Simulation summary

With r²SCAN, we obtain for Fe4Ni (I4/m) a spin polarization near the Fermi level of -59.19 % and a highest spin moment of any atom of 2.797 Bohr magnetons.
Calculations on WTaCo8Al2 (P3m1) with PBEsol yield a magnetic moment of 0.23 Bohr magnetons per atom.